Within r²SCAN+rVV10, cubic ZrN (100) grown on cubic YH2 (111) is found to have a work of separation of 1.63 J/m², a shortest film–substrate distance of 2.11 Å and a ΔΦ (film relative to the substrate) of -0.720 eV.
rhombohedral Hf3Ti5C4 (R3m) was studied in DFT (r2SCAN), where its modulus of rigidity equals 81 GPa and its Young modulus equals 206 GPa.
Within r²SCAN+rVV10 with HSE06 band edges, a cubic ZrOS (110)/hexagonal MoS2 (0001) heterostructure is found to have a VBO (film relative to the substrate) of -1.26 eV and a CBO (film relative to the substrate) of 0.772 eV.
Within r²SCAN+rVV10, tetragonal MnTi3N4 (I4/mmm) is found to have an interfacial adhesion work with MgO(001) computed using r2SCAN+rVV10 of 2.42 J/m² and a wetting ratio with the (001) surface of MgO calculated using r2SCAN with rVV10 nonlocal correlation of 0.80.
Within r²SCAN+rVV10 with HSE06 band edges, a cubic SrTiO3 (110)/2H-AgAlO2 (10-10) heterostructure is found to have a VBO (film relative to the substrate) of -1.72 eV and a CBO (film relative to the substrate) of -1.26 eV.
Within HSE06+SOC, the Cd0.6875Zn0.3125Te–MgTe heterointerface, pseudomorphic on Zn0.1875Cd0.8125Te(001) is found to have a CBO (second layer relative to the first layer) of 0.882 eV, a VBO (first layer relative to the second layer) of 0.763 eV, a calculated band gap of the first layer of 1.36 eV and a calculated band gap of the second layer of 3.01 eV.
rock-salt MgO (100) grown on orthorhombic PdP2O6 (010) was studied in r²SCAN+rVV10, where its shortest film–substrate distance equals 2.11 Å.
the Ge0.53125Si0.46875–Ge0.21875Si0.78125 heterointerface, pseudomorphic on Si0.75Ge0.25(001) was studied in HSE06+SOC, where its CBO (second layer relative to the first layer) equals -0.166 eV, its VBO (first layer relative to the second layer) equals 0.311 eV, its calculated band gap of the first layer equals 0.879 eV and its calculated band gap of the second layer equals 1.02 eV.
Within r²SCAN+rVV10 with HSE06 band edges, hexagonal NiSb (10-10) on cubic MgS (100) (remark: this method failed a lab check: a barrier's change between two metals on one substrate) is found to have an electron injection barrier of 2.21 eV and a hole injection barrier of 1.62 eV.
Ni (001) bonded to ZrO2 (100) (polar orthorhombic hafnia structure) was studied in r²SCAN+rVV10, where its interfacial distance equals 1.52 Å.
Within r²SCAN+rVV10 with HSE06 band edges, Fm-3m SrO(100) on P21/c La2SiO5(100) is found to have a VBO (film relative to the substrate) of 1.20 eV and a CBO (film relative to the substrate) of -0.266 eV.
Within r²SCAN+rVV10, P21/c La2Si2O7(011) on F-43m ZnSe(110) is found to have a work of separation of 0.591 J/m², a shortest film–substrate distance of 1.99 Å and an interface dipole Δ of -1.21 eV.